Simulation summary

Within HSE06, a (010) slab of Ge$_3$O$_4$ (around 12 Å in thickness) is found to have a calculated band gap E$_g$ of 2.53 eV.
Within BEEF-vdW, Ag4TeSe5 (I4/m) is found to have a calculated band gap E$_g$ of 0.00 eV.
a perovskite NaCoF$_3$(100) slab (11.2 Å thin film) was studied in HSE06 (remark: not the ground state), where its calculated band gap E$_g$ equals 4.74 eV.
Within r²SCAN+rVV10, ScInAl$_2$N$_4$ (No. 12) is found to have a calculated band gap E$_g$ of 2.39 eV.
Within HSE06, Sn4Pb3GeSe2Te6 (Pm) is found to have a calculated band gap E$_g$ of 0.51 eV.
CsRbInBr$_5$ (No. 47) was studied in HSE06, where its calculated band gap E$_g$ equals 3.00 eV.
The (010) surface of YAgSnTe3 (P21/m) (8.5 Å film) was studied in HSE06, where its calculated band gap E$_g$ equals 1.35 eV.
Mg2Sn5 (P4/mbm) was studied in r²SCAN+D3(BJ)-ATM, where its calculated band gap E$_g$ equals 0.00 eV.
Within PBEsol, the (10-10) surface of Zr2Co3Al (P63/mmc) (13.1 Å film) is found to have a calculated band gap E$_g$ of 0.00 eV.
Within LDA, the (110) surface of Au5Ag4Al (P4/mmm) (8.3 Å film) is found to have a calculated band gap E$_g$ of 0.00 eV.
a ScHfIr$_2$(110) slab (No. 123) (6.6 Å thin film) was studied in HISS, where its calculated band gap E$_g$ equals 0.00 eV.
a RbNbAsO$_5$Cl(100) slab (No. 129) (13.4 Å thin film) was studied in HSE03, where its calculated band gap E$_g$ equals 4.56 eV.
Within HSE06, PdAuIn4 (P4/mmm) is found to have a calculated band gap E$_g$ of 0.00 eV.
an In$_3$Se$_2$(10$\bar{1}$1) slab (No. 166) (10.5 Å thin film) was studied in HSE12, where its calculated band gap E$_g$ equals 0.00 eV.
The (100) surface of K2CdSbH (P21/m) (14.1 Å film) was studied in HSEsol, where its calculated band gap E$_g$ equals 1.27 eV.
Within HSEsol, a two-dimensional (2D) nanosheet of BiSbSe$_3$ (No. 31) (3L) is found to have a calculated band gap E$_g$ of 1.23 eV.
The (001) surface of Ti5Co6Ni (Immm) (11.8 Å film) was studied in HSE06, where its calculated band gap E$_g$ equals 0.00 eV.
Within PBEsol+DMFT, FeTaO4 (C2/m) is found to have a calculated band gap E$_g$ of 3.37 eV.
Within BLYP, a La$_3$FeC$_3$(110) slab (No. 63) (13.4 Å thin film) is found to have a calculated band gap E$_g$ of 0.00 eV.
Within HSE06, a La$_2$NBi(100) slab (No. 129) (11.9 Å thin film) (remark: doubtful: the gap is so narrow that the bands may be crossed or inverted) is found to have a calculated band gap E$_g$ of 0.11 eV.
RuBiO4 (P21/c) was studied in HSE06, where its calculated band gap E$_g$ equals 0.00 eV.
Ta2ReS5Se (Cm) was studied in HSE06+D3(BJ), where its calculated band gap E$_g$ equals 0.00 eV.
Zr$_3$Ni$_4$Bi$_2$Sb$_2$ (No. 121) was studied in LDA, where its calculated band gap E$_g$ equals 0.49 eV.
A two-dimensional (2D) nanosheet of HfTi$_2$VSe$_8$ (No. 10) (layer number N = 1) was studied in PBEsol+DMFT, where its calculated band gap E$_g$ equals 0.00 eV.
a RbAg$_3$Se$_2$(100) slab (No. 12) (15.0 Å thin film) was studied in SCAN+rVV10, where its calculated band gap E$_g$ equals 0.24 eV.
a LaSc$_2$Ni(110) slab (No. 123) (6.9 Å thin film) was studied in HSE06, where its calculated band gap E$_g$ equals 0.00 eV.
As measured, Mg0.2Zn0.8O (alloy, wurtzite, P63mc) has an optical gap of 3.75 eV (film, 300 K, nominal composition, Mg fraction 0.1725 by EDX, Tauc plot of absorption). Within HISS, ordered Mg$_{0.2}$Zn$_{0.8}$O (No. 71) is found to have a calculated band gap E$_g$ of 4.19 eV.
Ca$_2$Au$_2$MgZn$_3$Ga$_2$ (No. 5) was studied in r2SCAN, where its calculated band gap E$_g$ equals 0.00 eV.
Within HSE06, an ordered Hf$_{0.4}$Zr$_{0.6}$N(001) slab (No. 139) (11.3 Å thin film) is found to have a calculated band gap E$_g$ of 0.00 eV.
Within PBEsol+D3(BJ), LiSH (Ama2) is found to have a calculated band gap E$_g$ of 3.36 eV.
Within HSE06, a Cu$_2$AsSe$_2$S(010) slab (No. 36) (11.0 Å thin film) is found to have a calculated band gap E$_g$ of 0.00 eV.
a SrRh$_2$Zn(11$\bar{2}$0) slab (No. 166) (10.9 Å thin film) was studied in HSE06, where its calculated band gap E$_g$ equals 0.00 eV.